Computed values

- AgC2N3 (Pnma), Mo substituting for Ag, 1 in 8: r2SCAN meta-GGA substitution energy 1.8 eV